[HSE06 hybrid DFT] near-interface Si_Ga plus H in an a-SiO2/a-InGaZnO4 stack, 2.5 Å from interface 1 on the amorphous InGaZnO4 side (remark: one site in one model; not checked against measurements): binding energy of H relative to interstitial H at 6.0 Å into the amorphous InGaZnO4, positive for bound, E_F at the a-InGaZnO4 VBM = -0.37 eV, H binding energy relative to interstitial H 6.0 Å into a-InGaZnO4, positive if bound, E_F at midgap of a-InGaZnO4 = -0.37 eV, binding energy versus interstitial H 6.0 Å into amorphous InGaZnO4, positive if bound, n-type limit with E_F at the a-InGaZnO4 CBM = -0.37 eV